Simulation summary

transition-state theory on r²SCAN+rVV10 run on amorphous SiO2 with 4.1 OH per nm², Mo(CO)6 adsorbed on a full inhibitor layer of octylphosphonic acid (bound by OctPO3H2 + OH* → PC8H18O3* + H2O; 4.1 per nm²), less one molecule per cell,, 1.45 nm² cell, gas at 10 Pa (remark: not checked against measurements; one patch of a glass that a learned potential made; the reference layer relaxed to a lower form; the slab has a lower form; with estimated vibrations) finished: log10(θ) at adsorption-desorption equilibrium for the intact molecule, 250 °C, reactions ignored = -8.7